DFT results

tin sesquiselenide (space group R-3) was studied in DFT-r2SCAN, where its computed least direct gap equals 0.52 eV.
Within DFT-r2SCAN, the (100) face of CaGa2N2 (calcium gallium nitride) (space group Pnnm) is found to have an ionization potential of 3.8 eV.